Computed values

Calculations on AmV(PO4)2 (C2/m) with r2SCAN+U yield a formation energy per atom of -2.8 eV per atom. With r2SCAN shifted to the HSE06 gap, we obtain for β-Cu<sub>2</sub>P<sub>2</sub>O<sub>7</sub> an E<sub>onset</sub> (direct absorption, α = 1/μm) of 4.34 eV, a calculated offset of the absorption onset above the band gap of 0.09 eV, an E<sub>onset</sub> (direct absorption, α = 10/μm) of 4.63 eV, a direct absorption coefficient at 589 nm of 0.00 per μm and an ideal PCE at 0.5 μm absorber thickness (direct transitions only) of 0.0 %. With r2SCAN meta-GGA, we obtain for HfPt<sub>6</sub>Zn (#123) an electronic density of states at the Fermi level N(E<sub>F</sub>) of 0.65 per eV per atom. Calculations on Ag<sub>5</sub>NiBr<sub>8</sub> (#71) with r2SCAN+U+rVV10 yield a formation energy per atom of -0.5 eV per atom.